Calculated properties

DFT (r2SCAN) run on trigonal yttrium oxide fluoride, Cd-on-Y substitution finished: local magnetic moment on the Cd atom in charge state -4, within its PAW sphere = 0.02 μB